First-principles data

When rhombohedral InSiS3 (R-3, #148) is calculated with HSE06 hybrid DFT, the calculated E_gap is 2.20 eV.

We ran r2SCAN+U on hexagonal zinc metatitanate and found that its modulus of rigidity is 62 GPa and its Young's modulus E is 168 GPa.

We ran r2SCAN meta-GGA on hexagonal barium tetragermanate (P-6c2, #188) and found that its bulk modulus B0 is 117 GPa.

We ran r2SCAN meta-GGA on NaBa2Y2Os6Si6 (I4/mmm) and found that its formation enthalpy is -0.63 eV atom⁻¹.